Calculated properties

We ran r2SCAN on HSE06 geometries on Fe on Ga's site next to O on N's site in wurtzite GaN (P63mc) (charge 0, spin 2, about Cs symmetry, nucleus: N with 3 Ga at 1.90 to 1.92 Å and 1 Fe at 2.07 Å, 2.07 Å from the atom with the most spin) (remark: in a test radical the isotropic part was over 25% off the all-electron value) and found that its ¹⁴N Fermi contact hyperfine constant is 4.15 MHz and its ¹⁴N dipolar HFCC A_dip (A∥ = A_iso + 2A_dip) is 0.69 MHz. When Zn on Al's site next to interstitial H in wurtzite AlN (P63mc) (charge +1, spin 1/2, about Cs symmetry, nucleus: N with 3 Al at 1.90 to 1.94 Å and 1 Zn at 2.04 Å, with the most spin) is calculated with HSE06, the ¹⁴N Fermi contact hyperfine constant is 12.9 MHz, the ¹⁴N dipolar HFCC A_dip (A∥ = A_iso + 2A_dip) is 23.9 MHz, the ¹⁴N quadrupole coupling constant e²qQ/h is 4.77 MHz, the electric field gradient asymmetry parameter is 0.10, the net spin within the atom's Voronoi cell is 0.495 electrons and the site-projected net spin of s character (PAW sphere) is 0.011 electrons.